DFT results

Bi substituting for Si at the C54-TiSi2(311)/Si(111) interface, 1.3×10¹⁴ per cm²; DFT-HSE06 (remark: the contact is strongly strained; an idealized interface; the same calculation in r2SCAN failed its lab check); energy of the substitutional solute deep inside the Si region, relative to the primary interface site 1.11 eV; energy difference ΔE (substitutional site in the 3rd Si atomic plane minus main interfacial site) 0.19 eV; solute energy relative to the main interface site (Si site, second atomic layer on the Si side) 0.00 eV; relative energy of a dopant substituting for Si in bulk C54 TiSi2 (main interface site = 0) 1.15 eV
Sb in place of Ge or Si at the interface of Si0.5Ge0.5 on Si(001), 0.84×10¹⁴ per cm²; DFT-r2SCAN (remark: the alloy is an ordered stand-in); segregation energy from bulk Si 0.01 eV; impurity segregation energy (interface minus bulk Si0.5Ge0.5) -0.05 eV